Relaxed structures from a DFT study of atomic Si adsorbed on Rh(100)

They can include metastable forms and reference structures, such as a clean host or a free molecule. Learned potentials proposed many of the starting structures, and made any amorphous part.

A slab (Rh80Si), relaxed in rev-vdW-DF2 with the first 48 atoms held:
81
Lattice="10.7803 0 0 0 10.7803 0 0 0 22.5" pbc="T T F"
Rh 0 0 6
Rh 2.695 0 6
Rh 5.39 0 6
Rh 8.085 0 6
Rh 0 2.695 6
Rh 2.695 2.695 6
Rh 5.39 2.695 6
Rh 8.085 2.695 6
Rh 0 5.39 6
Rh 2.695 5.39 6
Rh 5.39 5.39 6
Rh 8.085 5.39 6
Rh 0 8.085 6
Rh 2.695 8.085 6
Rh 5.39 8.085 6
Rh 8.085 8.085 6
Rh 1.347 1.347 7.906
Rh 4.043 1.347 7.906
Rh 6.738 1.347 7.906
Rh 9.433 1.347 7.906
Rh 1.347 4.043 7.906
Rh 4.043 4.043 7.906
Rh 6.738 4.043 7.906
Rh 9.433 4.043 7.906
Rh 1.347 6.738 7.906
Rh 4.043 6.738 7.906
Rh 6.738 6.738 7.906
Rh 9.433 6.738 7.906
Rh 1.347 9.433 7.906
Rh 4.043 9.433 7.906
Rh 6.738 9.433 7.906
Rh 9.433 9.433 7.906
Rh 0 0 9.811
Rh 2.695 0 9.811
Rh 5.39 0 9.811
Rh 8.085 0 9.811
Rh 0 2.695 9.811
Rh 2.695 2.695 9.811
Rh 5.39 2.695 9.811
Rh 8.085 2.695 9.811
Rh 0 5.39 9.811
Rh 2.695 5.39 9.811
Rh 5.39 5.39 9.811
Rh 8.085 5.39 9.811
Rh 0 8.085 9.811
Rh 2.695 8.085 9.811
Rh 5.39 8.085 9.811
Rh 8.085 8.085 9.811
Rh 1.354 1.341 11.712
Rh 4.042 1.347 11.73
Rh 6.731 1.341 11.712
Rh 9.432 1.35 11.742
Rh 1.345 4.043 11.742
Rh 4.043 4.043 11.735
Rh 6.74 4.042 11.742
Rh 1.354 6.745 11.711
Rh 4.042 6.738 11.73
Rh 6.731 6.744 11.713
Rh 9.432 6.735 11.742
Rh 1.347 9.433 11.73
Rh 4.043 9.433 11.726
Rh 6.737 9.433 11.729
Rh 9.433 9.433 11.735
Rh 9.432 4.043 11.771
Rh 2.695 0.001 13.552
Rh 5.392 0 13.552
Rh 0.045 2.65 13.626
Rh 2.706 2.689 13.553
Rh 5.38 2.688 13.552
Rh 8.042 2.652 13.626
Rh 0.045 5.434 13.626
Rh 2.706 5.397 13.553
Rh 5.38 5.397 13.552
Rh 8.042 5.435 13.626
Rh 0.008 8.095 13.552
Rh 2.696 8.084 13.552
Rh 5.392 8.085 13.552
Rh 8.08 8.097 13.553
Rh 0.008 10.769 13.552
Rh 8.08 10.77 13.553
Si 9.434 4.043 14.89
